tungsten vanadium nitride (WVN2) (space group P3m1) was studied in PET-OMat-S (machine-learned potential), where its elastic constant C44 equals 231.5 GPa, its Poisson's ratio (Hill average) equals 0.228, its longitudinal speed of sound in a polycrystal equals 7.605 km/s, its transverse speed of sound in a polycrystal equals 4.512 km/s and its elastic Debye temperature equals 702.0 K.